DFT results

Task: estimate the r²SCAN result for monoclinic W₂TaCN₂ (space group Cm).
Answer: ΔH_f -0.62 eV atom⁻¹

Task: estimate the rSCAN result for cubic PbPdHf (space group F-43m).
Answer: ΔH_f -0.54 eV atom⁻¹

Q: What does LDA give for rhombohedral Al₃Ga₂P₃Sb₂ (space group R3m) (remark: doubtful: it includes the strain energy of another functional's geometry)?
A: The ΔH_f is -0.33 eV atom⁻¹.

Q: What does GGA-PBEsol give for SrRu2SiP (space group I4mm)?
A: The ΔH_f is -0.84 eV atom⁻¹.

Task: estimate the r²SCAN result for Ba2Ca2SiGeS8 (space group Pm).
Answer: ΔH_f -1.76 eV atom⁻¹

Task: estimate the r²SCAN+rVV10+SOC result for hexagonal CuHfGe (space group P-6m2).
Answer: ΔH_f -0.47 eV atom⁻¹

Q: What does MACE-MPA-0 (machine-learned potential) give for tetragonal Ni₅Co (space group P4/mmm)?
A: The ΔH_f is 0.00 eV atom⁻¹.

Q: What does r²SCAN give for tetragonal Co₃SrO₄ (space group P4/mmm) (remark: doubtful)?
A: The ΔH_f is -1.47 eV atom⁻¹.

Q: What does BEEF-vdW give for rhombohedral Pb₃ZnS₃Se (space group R3m)?
A: The ΔH_f is -0.55 eV atom⁻¹.

Q: What does AM05 give for monoclinic PbSrBa₂S₄ (space group P2/m) (remark: doubtful: it includes the strain energy of another functional's geometry)?
A: The ΔH_f is -1.67 eV atom⁻¹.

Task: estimate the revTPSS result for tetragonal GaNaSiO₄ (space group I-4) (remark: doubtful: it includes the strain energy of another functional's geometry).
Answer: ΔH_f -2.29 eV atom⁻¹

Q: What does r²SCAN give for tetragonal Mo₃Ta₂ (space group I4/mmm)?
A: The ΔH_f is -0.20 eV atom⁻¹.

Q: What does mBEEF give for Ni₃Mg₂Si Laves phase?
A: The ΔH_f is -0.48 eV atom⁻¹.

Task: estimate the MS1 result for rhombohedral AlIn₄N₂Sb₃ (space group R3m).
Answer: ΔH_f 0.19 eV atom⁻¹

Task: estimate the r²SCAN result for Ga5As3Sb2 (space group R3m).
Answer: ΔH_f -0.33 eV atom⁻¹

Q: What does r²SCAN give for tetragonal InPt₅P (space group P4/mmm)?
A: The ΔH_f is -0.51 eV atom⁻¹.